PW91 predicts that the (001) surface plane of Pt3Au intermetallic [C2/c, monoclinic] (4.6 Å thick film) (remark: doubtful: it includes the strain energy of another functional's geometry) has a surface energy σ of 1.1 J m⁻².
GGA-PBEsol predicts that the (100) surface of BaSrO4 [Pmn21] (7.6 Å film) has a surface energy σ of 0.5 J m⁻².